Calculated properties

With r2SCAN+D3(BJ), we obtain for an ultrathin sheet of WSSe in Pnnm, no. 58 (1 monolayer) a hole effective mass mh* harmonically averaged over directions of 0.409 m0.